| crystal | symmetry | system | functional | adsorption energy of CO by a learned potential, on a structure that it relaxed and DFT didn't [eV] |
|---|---|---|---|---|
| tetragonal ZrTi$_2$Ge(110) slab | I$\bar{4}$ | - | learned potential, on a structure that it relaxed and DFT didn't | -2.94 |
| tetragonal ZrMnPd$_6$(112) slab | P4/mmm | slab: large | learned potential, on a structure that it relaxed and DFT didn't | -1.692 |